Computed values

Crystal; Case; Theory; Remark; Result
(101)-oriented alpha-cristobalite SiO₂ with a silanol number of 4.9 OH/nm2 (all single silanols); reaction O-H* + GeCl4 + NH3 → O-GeCl3* + NH3·HCl (first ligand exchange), simulation cell of area 1.63 nm²; transition-state theory on HSE06-D3(BJ)//r2SCAN+rVV10 with a CCSD(T) cluster correction; "r2SCAN+rVV10 missed its lab check on barriers; the products lie above the transition state"; "base-10 log of the elementary-step rate constant, in s⁻¹, from the adsorbed initial state at 100 °C 7.8; base-10 log of the elementary-step rate constant, in s⁻¹, from the adsorbed initial state at 200 °C 8.5; base-10 log of the elementary-step rate constant, in s⁻¹, from the adsorbed initial state at 300 °C 8.9; base-10 log of the elementary-step rate constant, in s⁻¹, from the adsorbed initial state at 400 °C 9.2"
Ge(100)-(2×1), with one H on each dimer atom; "etch step (*Ge)GeH3 + *Ge-H → *Ge + *Ge + GeH4(g) (GeH4 leaving, with a neighbour's H; once the site has reacted with 2 H2), 1.28 nm² cell"; transition-state theory on RPBE//r2SCAN+rVV10; r2SCAN+rVV10 missed its lab check on barriers; "log₁₀[k(25 °C)/s⁻¹] for the barrier-crossing step -4.0; log₁₀[k(250 °C)/s⁻¹] for the barrier-crossing step 3.7; log₁₀[k(600 °C)/s⁻¹] for the barrier-crossing step 7.8"
(0001) surface of β-Si₃N₄ covered with NH₂ (6.0 nm⁻²) and NH (6.0 nm⁻²); "reaction N-Ta(NMe2)4* + N2H4 → N-Ta(NMe2)3(NHNH2)* + HNMe2 (co-reactant's ligand exchange; following N-H* + Ta(NMe2)5 → N-Ta(NMe2)4* + HNMe2; the grafted Ta is bonded to one NH of the surface), simulation cell of area 1.50 nm²"; transition-state theory on rev-vdW-DF2//r2SCAN+rVV10; "r2SCAN+rVV10 missed its lab check on barriers; a higher saddle may lie on the way"; "base-10 log of the elementary-step rate constant, in s⁻¹, from the adsorbed initial state at 100 °C -2.8; base-10 log of the elementary-step rate constant, in s⁻¹, from the adsorbed initial state at 200 °C 0.4; base-10 log of the elementary-step rate constant, in s⁻¹, from the adsorbed initial state at 300 °C 2.5; base-10 log of the elementary-step rate constant, in s⁻¹, from the adsorbed initial state at 400 °C 4.0"